Computed values

Formula, System, Method, Remark, Result
CoCp2 adsorbed on bare β-Si3N4(0001), "molecular adsorption, coverage 0.67 nm⁻²", r2SCAN+rVV10, "partly dissociated, with a bond stretched by over 18%; the surface is metastable, as it has a lower form", shortest bond length between an Co atom of the adsorbate and an Si atom of the surface 2.69 Å; shortest bond length between an C atom of the adsorbate and an Si atom of the surface 1.90 Å; shortest bond length between an Co atom of the adsorbate and an N atom of the surface 1.89 Å; shortest bond length between an C atom of the adsorbate and an N atom of the surface 1.45 Å; largest change in d(Co–C) from the free to the adsorbed molecule 1.850 Å; largest C-C bond length change upon adsorption 0.170 Å
α-cristobalite SiO2(101) surface with 4.9 single silanols/nm², "etch step (*O)SiF3 + FNO(g) → *ONO + SiF4(g) (FNO breaking the last Si-O back bond; once the site has reacted with 2 HF), 1.63 nm² slab model", rev-vdW-DF2//r2SCAN+rVV10, not checked against measurements, energy of adsorption before reaction (negative = favourable) -0.50 eV; ΣE(isolated products) − ΣE(isolated reactants) -0.09 eV; reaction energy before product desorption (relative to isolated reactants) -0.22 eV; desorption energy of the gas-phase product 0.12 eV